DFT results

orthorhombic Zr₃AlN (Cmcm), substitutional hafnium impurity at the zirconium site (14-fold site), Hf doping level: 8.33% by DFT-PBEsol => density of states N(E) averaged over approximately EF ± 0.4 eV 0.609 states/eV per atom
Au5AgZn4 (P4/mmm), Sn substituting for Zn (8-fold site), 1 in 16 by DFT-PBEsol => density of states N(E) averaged over approximately EF ± 0.4 eV 0.263 states/eV per atom